Simulation summary

crystal & case & method & remark & result \\
\hline
the gas-phase reaction MoOF4 + HOSiH2OSiH2OH → MoO(OSiH2OSiH2OH)F3 + HF & second reactant: a molecular model of a pair of neighbouring silanols; surface modeled: silica & transition-state theory with Eckart tunneling on ωB97M-V//ωB97X-D3(BJ) & not checked against measurements; a proton relay through the neighboring OH wasn't searched, and can be far lower & log10 of the reaction probability per collision (100 °C, high-pressure limit) -6.8; log10 of the reaction probability per collision (200 °C, high-pressure limit) -6.8; log10 of the reaction probability per collision (300 °C, high-pressure limit) -6.7; log10 of the reaction probability per collision (400 °C, high-pressure limit) -6.7 \\
gas-phase reaction Si(OCH3)3(CH2CH2CH3) + HOSiH2OSiH2OH → Si(OCH3)2(CH2CH2CH3)(OSiH2OSiH2OH) + CH3OH & path: proton relay through the neighboring OH; second reactant: a molecular model of a pair of neighbouring silanols; surface modeled: silica & transition-state theory with Eckart tunneling on ωB97M-V//ωB97X-D3(BJ) & not checked against measurements; the direct proton transfer may be lower & log10 of the reaction probability per collision (100 °C, high-pressure limit) -19.8; log10 of the reaction probability per collision (200 °C, high-pressure limit) -17.6; log10 of the reaction probability per collision (300 °C, high-pressure limit) -16.2; log10 of the reaction probability per collision (400 °C, high-pressure limit) -15.2 \\
bare tungsten(110) & reaction MeSH → SMe* + H* (by S-H scission; MeSH = methanethiol), 1.13 nm² supercell, gas pressure 10 Pa & transition-state theory on optB88-vdW//r2SCAN+rVV10 & r2SCAN+rVV10 missed its lab check on sticking probabilities; an upper limit; no saddle was found & log10 of the reaction probability per collision (250 °C) 0.0 \\
hydroxylated hexagonal La2O3(0001), with 10.0 OH per nm² & reaction OH* + aniline → NHPh* + H2O, 1.20 nm² cell, gas at 10 Pa & transition-state theory on r2SCAN+rVV10 & this method missed its lab check on sticking probabilities; the slab has a lower form; the surface has many forms, and lower ones may exist & log10 of the reaction probability per collision (250 °C) -6.9 \\
bare molybdenum(110) & reaction [C6H5N]H* + ZnEt2 → [C6H5N]ZnEt* + C2H6 (ZnEt2 = diethylzinc) at a full inhibitor layer of aniline (bound by aniline → C6H6N* + ½ H2; 2.6 per nm²), 1.54 nm² supercell, gas pressure 10 Pa & transition-state theory on rev-vdW-DF2//r2SCAN+rVV10 & not checked against measurements; with estimated vibrations & log10 of the reaction probability per collision (250 °C) -12.9 \\
a-Al$_{2}$O$_{3}$ (7.2 OH/nm²) & reaction O-H* + Ru(EtCp)2 → O-Ru(EtCp)* + EtCpH (Ru(EtCp)2 = bis(ethylcyclopentadienyl)ruthenium) at a full inhibitor layer of ethanol (bound by EtOH + OH* → C2H5O* + H2O; 5.4 per nm²), less one molecule per cell,, 1.11 nm² supercell, gas pressure 10 Pa & transition-state theory on rev-vdW-DF2//r2SCAN+rVV10 & not checked against measurements; no saddle was found; one patch of a glass that a learned potential made; the products lie above the transition state; the slab has a lower form; with estimated vibrations & log10 of the reaction probability per collision (250 °C) -24.7 \\
reaction of AlH(CH$_{3}$)$_{2}$ with CH$_{3}$OH to form Al(CH$_{3}$O)(CH$_{3}$)$_{2}$ and H$_{2}$ in the gas phase & - & transition-state theory with Eckart tunneling on ωB97M-V//ωB97X-D3(BJ) & this method missed its lab check on rates; overstated, as the saddle lies below the reactants & log10 of the reaction probability per collision (100 °C, high-pressure limit) -0.9; log10 of the reaction probability per collision (200 °C, high-pressure limit) -1.7; log10 of the reaction probability per collision (300 °C, high-pressure limit) -2.2; log10 of the reaction probability per collision (400 °C, high-pressure limit) -2.6 \\
a-Si$_{2}$N$_{2}$O with NH$_{2}$, OH and NH surface densities of 1.7, 3.4 and 3.4 nm⁻² & reaction O-H* + Hf(NEtMe)4 → O-Hf(NEtMe)3* + HNEtMe (Hf(NEtMe)4 = tetrakis(ethylmethylamido)hafnium), 1.18 nm² supercell, gas pressure 10 Pa & transition-state theory on rev-vdW-DF2//r2SCAN+rVV10 & this method missed its lab check on sticking probabilities; an upper limit; its edge-sharing tetrahedra may be unusually reactive; no saddle was found; one patch of a glass that a learned potential made; the slab has a lower form & log10 of the reaction probability per collision (250 °C) 0.0 \\
gas-phase ligand-exchange reaction SiF$_{4}$ + Si$_{2}$H$_{6}$ → SiHF$_{3}$ + SiH$_{3}$SiH$_{2}$F & - & transition-state theory with Eckart tunneling on ωB97M-V//ωB97X-D3(BJ) & not checked against measurements & log10 of the reaction probability per collision (100 °C, high-pressure limit) -27.8; log10 of the reaction probability per collision (200 °C, high-pressure limit) -22.8; log10 of the reaction probability per collision (300 °C, high-pressure limit) -19.6; log10 of the reaction probability per collision (400 °C, high-pressure limit) -17.3 \\
the gas-phase oxidative addition Pt(PF3)3 + Si2H6 → Pt(SiH3)2(PF3)3 & - & transition-state theory with Eckart tunneling on ωB97M-V//ωB97X-D3(BJ) & this method missed its lab check on rates; may be far slower at low pressure & log10 of the reaction probability per collision (100 °C, high-pressure limit) -7.3; log10 of the reaction probability per collision (200 °C, high-pressure limit) -6.9; log10 of the reaction probability per collision (300 °C, high-pressure limit) -6.6; log10 of the reaction probability per collision (400 °C, high-pressure limit) -6.4 \\
IrF$_{6}$ + CH$_{3}$CH(CH$_{3}$)OH → Ir(CH$_{3}$CH(CH$_{3}$)O)F$_{5}$ + HF (protonolysis, gas phase) & - & transition-state theory with Eckart tunneling on ωB97M-V//ωB97X-D3(BJ) & this method missed its lab check on rates; strong spin-orbit coupling is left out & log10 of the reaction probability per collision (100 °C, high-pressure limit) -14.0; log10 of the reaction probability per collision (200 °C, high-pressure limit) -11.9; log10 of the reaction probability per collision (300 °C, high-pressure limit) -10.5; log10 of the reaction probability per collision (400 °C, high-pressure limit) -9.4 \\
a-SiO$_{2}$ (4.1 OH/nm²) & reaction [C4H10O3P]* + Mo(PhEt)2 → [C4H10O3P]Mo(PhEt)* + PhEt (Mo(PhEt)2 = bis(ethylbenzene)molybdenum) at a full inhibitor layer of butylphosphonic acid (bound by BuPO3H2 + OH* → PC4H10O3* + H2O; 3.4 per nm²), less one molecule per cell,, 1.45 nm² supercell, gas pressure 10 Pa & transition-state theory on r2SCAN+rVV10 & not checked against measurements; no saddle was found; one patch of a glass that a learned potential made; the products lie above the transition state; the slab has a lower form; with estimated vibrations & log10 of the reaction probability per collision (250 °C) -26.8 \\
the gas-phase reaction Hf(CH3)2Cp2 + cyclo[OSiH2OSiH2OSiH2] → Hf(OSiH2OSiH2OSiH2CH3)(CH3)Cp2 & second reactant: a molecular model of a siloxane ring of three Si; surface modeled: silica & transition-state theory with Eckart tunneling on ωB97M-V//ωB97X-D3(BJ) & not checked against measurements & log10 of the reaction probability per collision (100 °C, high-pressure limit) -18.2; log10 of the reaction probability per collision (200 °C, high-pressure limit) -16.0; log10 of the reaction probability per collision (300 °C, high-pressure limit) -14.6; log10 of the reaction probability per collision (400 °C, high-pressure limit) -13.5 \\
gas-phase ligand-exchange reaction HfCl$_{4}$ + Zn(C$_{2}$H$_{5}$)$_{2}$ → Hf(C$_{2}$H$_{5}$)Cl$_{3}$ + Zn(C$_{2}$H$_{5}$)Cl & - & transition-state theory with Eckart tunneling on ωB97M-V//ωB97X-D3(BJ) & not checked against measurements; part of the path wasn't followed, so the barrier may be higher; overstated, as the saddle lies below the reactants & log10 of the reaction probability per collision (100 °C, high-pressure limit) -3.3; log10 of the reaction probability per collision (200 °C, high-pressure limit) -3.9; log10 of the reaction probability per collision (300 °C, high-pressure limit) -4.3; log10 of the reaction probability per collision (400 °C, high-pressure limit) -4.5 \\
the gas-phase ligand exchange Ti(N(CH3)2)3Cp + AlH3 → TiH(N(CH3)2)2Cp + AlH2(N(CH3)2) & - & transition-state theory with Eckart tunneling on ωB97M-V//ωB97X-D3(BJ) & not checked against measurements; in ωB97M-V at 300 °C it's limited by collisions, so only an upper bound; part of the path wasn't followed, so the barrier may be higher; overstated, as the saddle lies below the reactants & log10 of the reaction probability per collision (100 °C, high-pressure limit) 0.0; log10 of the reaction probability per collision (200 °C, high-pressure limit) 0.0; log10 of the reaction probability per collision (300 °C, high-pressure limit) 0.0; log10 of the reaction probability per collision (400 °C, high-pressure limit) 0.0 \\
a-HfO$_{2}$ (6.7 OH/nm²) & reaction O-[C4H12NSi]* + HfCp(OMe)3 → O-Hf(C5H5)(OMe)2* + [C4H12NSi]OMe (HfCp(OMe)3 = (cyclopentadienyl)trimethoxohafnium) at a full inhibitor layer of bis(dimethylamino)dimethylsilane (bound by SiMe2(NMe2)2 + H* → SiC4H12N* + C2H7N; 1.7 per nm²), 1.19 nm² supercell, gas pressure 10 Pa & transition-state theory on ωB97M-V//r2SCAN+rVV10 & not checked against measurements; no saddle was found; one patch of a glass that a learned potential made; the products lie above the transition state; with estimated vibrations & log10 of the reaction probability per collision (250 °C) -9.3 \\
gas-phase reaction Mo(MeCp)(CO)(NO) + cyclo[NHSiH2NHSiH2] → MoH(cyclo[NSiH2NHSiH2])(MeCp)(CO)(NO) & second reactant: a molecular model of a silazane ring of two Si; surface modeled: silicon nitride & transition-state theory with Eckart tunneling on ωB97M-V//ωB97X-D3(BJ) & not checked against measurements; a structure keeps a stray imaginary mode; overstated, as the saddle lies below the reactants; the pair may be trapped as a complex & log10 of the reaction probability per collision (100 °C, high-pressure limit) -4.1; log10 of the reaction probability per collision (200 °C, high-pressure limit) -4.4; log10 of the reaction probability per collision (300 °C, high-pressure limit) -4.7; log10 of the reaction probability per collision (400 °C, high-pressure limit) -4.8 \\
gas-phase reaction Hf(CH3)2Cp2 + SiF(OH)(OSiH3)2 → Hf(OSiF(OSiH3)2)(CH3)Cp2 + CH4 & second reactant: a molecular model of a silanol beside a fluoride; surface modeled: silica & transition-state theory with Eckart tunneling on ωB97M-V//ωB97X-D3(BJ) & not checked against measurements; overstated, as the saddle lies below the reactants & log10 of the reaction probability per collision (100 °C, high-pressure limit) -9.6; log10 of the reaction probability per collision (200 °C, high-pressure limit) -9.5; log10 of the reaction probability per collision (300 °C, high-pressure limit) -9.4; log10 of the reaction probability per collision (400 °C, high-pressure limit) -9.3 \\
bare TiN(100) surface & reaction Mo(PhEt)2 → C16H19Mo* + H* (by C-H scission, on the surface's metal atoms; Mo(PhEt)2 = bis(ethylbenzene)molybdenum) at a full inhibitor layer of pyridine (bound by pyridine → C5H4N* + ½ H2; 4.5 per nm²), less one molecule per cell,, 1.78 nm² supercell, gas pressure 10 Pa & transition-state theory on rev-vdW-DF2//r2SCAN+rVV10 & not checked against measurements; a structure isn't fully relaxed; an unconfirmed saddle; with estimated vibrations & log10 of the reaction probability per collision (250 °C) -20.1 \\
a-TiO$_{2}$ (4.1 OH/nm²) & reaction [C4H9S]* + Ti(NMe2)4 → NMe2* + [C4H9S]Ti(NMe2)3 (Ti(NMe2)4 = tetrakis(dimethylamido)titanium) at a full inhibitor layer of butanethiol (bound by BuSH + OH* → C4H9S* + H2O; 2.7 per nm²), 1.46 nm² supercell, gas pressure 10 Pa & transition-state theory on optB88-vdW//r2SCAN+rVV10 & not checked against measurements; no saddle was found; one patch of a glass that a learned potential made; the products lie above the transition state; with estimated vibrations & log10 of the reaction probability per collision (250 °C) -4.0 \\
the gas-phase protolysis AlCl3 + HI → AlCl2I + HCl & - & transition-state theory with Eckart tunneling on ωB97M-V//ωB97X-D3(BJ) & this method missed its lab check on rates & log10 of the reaction probability per collision (100 °C, high-pressure limit) -4.5; log10 of the reaction probability per collision (200 °C, high-pressure limit) -4.3; log10 of the reaction probability per collision (300 °C, high-pressure limit) -4.2; log10 of the reaction probability per collision (400 °C, high-pressure limit) -4.0 \\
bare C54-TiSi2(001) & reaction Ru(tmm)(CO)3 → Ru(CO)3* + tmm* (Ru(tmm)(CO)3 = tricarbonyl(trimethylenemethane)ruthenium) at a full inhibitor layer of bis(dimethylamino)dimethylsilane (bound by SiMe2(NMe2)2 → SiC4H12N* + C2H6N*; 1.3 per nm²), less one molecule per cell,, 1.57 nm² cell, gas at 10 Pa & transition-state theory on rev-vdW-DF2//r2SCAN+rVV10 & not checked against measurements; an upper limit; the slab has a lower form; with estimated vibrations & log10 of the reaction probability per collision (250 °C) 0.0 \\
Mo native oxide, modeled as a-MoO$_{3}$ with 4.1 OH/nm² & reaction [C4H9O3P]H* + HfCl4 → [C4H9O3P]HfCl3* + HCl at a full inhibitor layer of butylphosphonic acid (bound by BuPO3H2 + OH* → PC4H10O3* + H2O; 3.4 per nm²), 1.46 nm² supercell, gas pressure 10 Pa & transition-state theory on HSE06-D3(BJ)//r2SCAN+rVV10 & not checked against measurements; from a constrained structure, not a true saddle; one patch of a glass that a learned potential made; with estimated vibrations & log10 of the reaction probability per collision (250 °C) 0.0 \\
gas-phase reaction Hf(CH3O)(MeCp)2(CH3) + cyclo[NHSiH2NHSiH2] → Hf(NHSiH2NHSiH2OCH3)(MeCp)2(CH3) & second reactant: a molecular model of a silazane ring of two Si; surface modeled: silicon nitride & transition-state theory with Eckart tunneling on ωB97M-V//ωB97X-D3(BJ) & not checked against measurements; a structure keeps a stray imaginary mode; overstated, as the saddle lies below the reactants & log10 of the reaction probability per collision (100 °C, high-pressure limit) -5.6; log10 of the reaction probability per collision (200 °C, high-pressure limit) -5.9; log10 of the reaction probability per collision (300 °C, high-pressure limit) -6.2; log10 of the reaction probability per collision (400 °C, high-pressure limit) -6.3 \\